Within r2SCAN meta-GGA, a K contact to β-Ga₂O₃ (001) is found to have an interface energy of -0.74 J/m².
a VPd₃ contact to AlP (110) was studied in r2SCAN meta-GGA, where its interface energy equals 0.30 J/m².
Within r2SCAN meta-GGA, a NbRh₃ contact to Ga₂AsSb (001) is found to have an interface energy of 0.62 J/m².
Within r2SCAN meta-GGA, a NbSi₂ contact to Ge (111) is found to have an interface energy of 1.87 J/m².
Within r2SCAN meta-GGA, a TiAl contact to AlGaN₂ (101̄0) is found to have an interface energy of 1.07 J/m².
PdSi on AlAs(001) was studied in r2SCAN meta-GGA, where its interface energy equals 0.82 J/m².
a La₃In contact to CdTe (001) was studied in r2SCAN meta-GGA, where its interface energy equals -2.03 J/m².
Nb4N5 on 6H-SiC(0001) was studied in r2SCAN meta-GGA, where its interface energy equals 0.72 J/m².
Within r2SCAN meta-GGA, a NiAs contact to BeTe (001) is found to have an interface energy of 1.06 J/m².
Within r2SCAN meta-GGA, a ScGa₂ contact to AlGaN₂ (0001̄) is found to have an interface energy of 0.66 J/m².
RuZn3 on GaSb(001) was studied in r2SCAN meta-GGA, where its interface energy equals 0.83 J/m².
Within r2SCAN meta-GGA, a Zr₂Ga contact to BAs (001) is found to have an interface energy of 0.25 J/m².
Within r2SCAN meta-GGA, a HfB₂ contact to 6H-SiC (0001) is found to have an interface energy of 1.58 J/m².
an YAu contact to β-Ga₂O₃ (001) was studied in r2SCAN meta-GGA, where its interface energy equals -4.44 J/m².
Within r2SCAN meta-GGA, RhGe on InAs(110) is found to have an interface energy of 0.66 J/m².
a Ti₂Pd contact to 3C-SiC (100) was studied in r2SCAN meta-GGA, where its interface energy equals 0.90 J/m².
Within r2SCAN meta-GGA, a RhO₂ contact to F-terminated diamond (111) is found to have an interface energy of -4.03 J/m².
a ScNi contact to Ge (110) was studied in r2SCAN meta-GGA, where its interface energy equals -0.56 J/m².
Pt2Si on AlGaN2(000-1) was studied in r2SCAN meta-GGA, where its interface energy equals 1.86 J/m².
Within r2SCAN meta-GGA, Sc3Si5 on Si(001), with segregated N is found to have an interface energy of 0.70 J/m².
Within r2SCAN meta-GGA, a ReB₂ contact to AlN (0001) is found to have an interface energy of 3.35 J/m².
Within r2SCAN meta-GGA, Pt on AlGaSb2(110) is found to have an interface energy of -2.06 J/m².
a LaSe contact to AlGaN₂ (0001) was studied in r2SCAN meta-GGA, where its interface energy equals 1.22 J/m².
Within r2SCAN meta-GGA, a LaC₂ contact to SiGe (110) is found to have an interface energy of 0.20 J/m².